First-principles data

[RPBE on rescaled r2SCAN geometries] molybdenum disilicide (space group I4/mmm), free-standing (001) slab, 1.17 nm thick,, 9-atomic-layer slab, Si-terminated on both sides, unrelaxed spacing of 1.29 Å to the subsurface Mo layer, ordered N adlayer of 9.7 atoms/nm² on the top surface (remark: not checked against measurements): adsorption energy per N atom (against ½ N2, negative if bound, without zero-point energy) = -0.18 eV